DFT results

Ta4FeCu3 (Pmmm) (on the lattice of Hf4FeCu3) was studied in PBEsol, where its ⟨d_NN⟩ equals 2.690 angstrom and its average distance from the Ta site to the atoms in its nearest-neighbour shell equals 2.892 angstrom. NbTa₃Co₇Cu (P3m1, no. 156) (shear strain of +3% between the [11̄00] and [0001] directions) was studied in PBEsol, where its ⟨d_NN⟩ equals 2.457 angstrom, its minimum distance from Nb to its nearest neighbors equals 2.718 angstrom and its distance from Nb to its farthest first-shell neighbor equals 2.928 angstrom. Within r²SCAN, MgCd₃Ga₅ (Fmm2, no. 42) (shear strain of +3.6% between the [100] and [001] directions) is found to have a ⟨d_NN⟩ of 2.906 angstrom, a minimum distance from Mg to its nearest neighbors of 2.922 angstrom and a distance from Mg to its farthest first-shell neighbor of 3.082 angstrom. Within r²SCAN, SnSb₃ (Pmm2, no. 25) (remark: doubtful: two programs disagree under PBEsol) is found to have a ⟨d_NN⟩ of 2.915 angstrom. Within HSE06, Ba₄AsTe₂Br (I4/mmm, no. 139) (with the lattice vectors of Ba₄SbTe₂Br) is found to have a ⟨d_NN⟩ of 3.382 angstrom and a mean distance between the arsenic site and the 6 closest atoms of 3.391 angstrom. AuCu3-type YTl₃ (Pm3̄m, no. 221) (with the lattice vectors of UTl₃) was studied in PBEsol, where its ⟨d_NN⟩ equals 3.291 angstrom and its mean distance between the yttrium site and the 12 closest atoms equals 3.291 angstrom. NbMnAl (P6₃/mmc, no. 194) (with the lattice vectors of NbMnGa) was studied in PBEsol, where its ⟨d_NN⟩ equals 2.553 angstrom and its mean distance between the aluminum site and the 11 closest atoms equals 2.711 angstrom. BePb₃S₄ (P4̄3m, no. 215) (with the lattice vectors of BeCd₃S₄) was studied in r²SCAN, where its ⟨d_NN⟩ equals 2.209 angstrom and its mean distance between the lead site and the 4 closest atoms equals 2.632 angstrom. BaSrNH (Cm, no. 8) ((010) biaxial strain, ε_∥ = +2%, ε_⊥ = 0) was studied in r²SCAN, where its ⟨d_NN⟩ equals 2.669 angstrom, its minimum distance from N to its nearest neighbors equals 2.585 angstrom and its distance from N to its farthest first-shell neighbor equals 2.826 angstrom. La2InSi2 (C2/m) (on the lattice of La2CdSi2) was studied in PBEsol, where its ⟨d_NN⟩ equals 2.738 angstrom and its mean distance between the indium site and the 3 closest atoms equals 2.649 angstrom. Within r²SCAN, LuWO₄ (Cmmm, no. 65) (with the lattice vectors of ScWO₄) is found to have a ⟨d_NN⟩ of 1.949 angstrom and a mean distance between the lutetium site and the 6 closest atoms of 2.115 angstrom. Within HSE06, La₂TiN₂Se₂ (I4/mmm, no. 139) (with the lattice vectors of La₂ZrN₂Se₂) is found to have a ⟨d_NN⟩ of 2.457 angstrom and a mean distance between the titanium site and the 4 closest atoms of 2.140 angstrom. Within r²SCAN, Mo₂Ge₃ (C2/m, no. 12) (with the lattice vectors of Ta₂Ge₃) is found to have a ⟨d_NN⟩ of 2.629 angstrom and a mean distance between the molybdenum site and the 12 closest atoms of 2.915 angstrom. Within PBEsol, Ba₂Ag₂TiSe₄S (Cm, no. 8) (with the lattice vectors of Ba₂Ag₂ZrSe₄S) is found to have a ⟨d_NN⟩ of 2.715 angstrom and a mean distance between the titanium site and the 6 closest atoms of 2.599 angstrom. Within r²SCAN, NaGaTe₂ (P4̄m2, no. 115) (with the lattice vectors of AgGaTe₂) is found to have a ⟨d_NN⟩ of 2.662 angstrom and a mean distance between the sodium site and the 4 closest atoms of 2.829 angstrom. PuGe (Pnma) (+1.5% biaxial strain in the (100) plane, other dimensions held) was studied in PBEsol, where its ⟨d_NN⟩ equals 2.807 angstrom, its minimum distance from Pu to its nearest neighbors equals 2.970 angstrom and its distance from Pu to its farthest first-shell neighbor equals 3.431 angstrom. In₃Ga₃PSb₅ (Pm, no. 6) ([001] axis strained by +2.4%, remaining dimensions unchanged) was studied in r²SCAN, where its ⟨d_NN⟩ equals 2.649 angstrom, its minimum distance from Ga to its nearest neighbors equals 2.632 angstrom and its distance from Ga to its farthest first-shell neighbor equals 2.708 angstrom. Within PBEsol, Co₃CuNi₂ (P3m1, no. 156) (with the lattice vectors of Co₃PtNi₂) is found to have a ⟨d_NN⟩ of 2.470 angstrom and a mean distance between the copper site and the 12 closest atoms of 2.565 angstrom. Within r²SCAN, ScTe₂ (Immm, no. 71) ([010] axis strained by +1.5%, remaining dimensions unchanged) is found to have a ⟨d_NN⟩ of 2.923 angstrom, a minimum distance from Sc to its nearest neighbors of 2.891 angstrom and a distance from Sc to its farthest first-shell neighbor of 3.229 angstrom. AgIrCu₂Al₂ (Fmm2, no. 42) (with the lattice vectors of RuIrCu₂Al₂) was studied in r²SCAN, where its ⟨d_NN⟩ equals 2.441 angstrom and its mean distance between the silver site and the 13 closest atoms equals 2.780 angstrom. Sc₂AlCo₃ (R3̄m, no. 166) (with the lattice vectors of Sc₂FeCo₃) was studied in r²SCAN, where its ⟨d_NN⟩ equals 2.563 angstrom and its mean distance between the aluminum site and the 6 closest atoms equals 2.421 angstrom. Pb₆SSe₄Te (P3m1, no. 156) ((0001) biaxial strain, ε_∥ = +2.4%, ε_⊥ = 0) was studied in HSE06, where its ⟨d_NN⟩ equals 3.093 angstrom, its minimum distance from S to its nearest neighbors equals 3.018 angstrom and its distance from S to its farthest first-shell neighbor equals 3.124 angstrom. Within r2SCAN+D3(BJ), SO3 (P21/c) (+6.75% shear strain between [001] and [010]) is found to have a ⟨d_NN⟩ of 1.458 angstrom, a minimum distance from O to its nearest neighbors of 1.401 angstrom and a distance from O to its farthest first-shell neighbor of 1.631 angstrom. Within r2SCAN+rVV10, Al₃Ga₄N₄P₃ (Imm2, no. 44) ([010] axis strained by +4.5%, remaining dimensions unchanged) is found to have a ⟨d_NN⟩ of 2.102 angstrom, a minimum distance from P to its nearest neighbors of 2.297 angstrom and a distance from P to its farthest first-shell neighbor of 2.327 angstrom. Within HSE06, Pb₂ZrO₂Se₂ (I4/mmm, no. 139) ([110] axis strained by +3%, remaining dimensions unchanged) is found to have a ⟨d_NN⟩ of 2.568 angstrom, a minimum distance from Pb to its nearest neighbors of 3.027 angstrom and a distance from Pb to its farthest first-shell neighbor of 3.184 angstrom. Within PBEsol, Rh₂CoGe (I4/mmm, no. 139) (with the lattice vectors of Rh₂CoSn) is found to have a ⟨d_NN⟩ of 2.679 angstrom and a mean distance between the germanium site and the 12 closest atoms of 2.728 angstrom. Within rVV10, VCdBr₄ (C2/m, no. 12) (UUD spin structure) is found to have a ⟨d_NN⟩ of 2.689 angstrom. DyIrAl2 (Cmcm) (on the lattice of DyNiAl2) was studied in PBEsol, where its ⟨d_NN⟩ equals 2.587 angstrom and its mean distance between the iridium site and the 9 closest atoms equals 2.649 angstrom. Sc2IrNi2Pt (C2/c) (+1.12% shear strain between [001] and [010]) was studied in r²SCAN, where its ⟨d_NN⟩ equals 2.584 angstrom, its minimum distance from Ni to its nearest neighbors equals 2.378 angstrom and its distance from Ni to its farthest first-shell neighbor equals 3.053 angstrom. Within PBEsol, V₅Se₄ (I4/m, no. 87) (with the lattice vectors of Ta₅Se₄) is found to have a ⟨d_NN⟩ of 2.543 angstrom and an average distance from the V site to the atoms in its nearest-neighbour shell of 2.882 angstrom. La₂MnZnAs₂S₂ (P4̄m2, no. 115) ((100) biaxial strain, ε_∥ = +1%, ε_⊥ = 0) was studied in PBEsol, where its ⟨d_NN⟩ equals 2.663 angstrom, its minimum distance from La to its nearest neighbors equals 2.748 angstrom and its distance from La to its farthest first-shell neighbor equals 2.750 angstrom. calcium zirconium selenide (Pnma, no. 62) (with the lattice vectors of SrZrSe₃) was studied in r²SCAN, where its ⟨d_NN⟩ equals 2.723 angstrom and its mean distance between the calcium site and the 8 closest atoms equals 3.233 angstrom.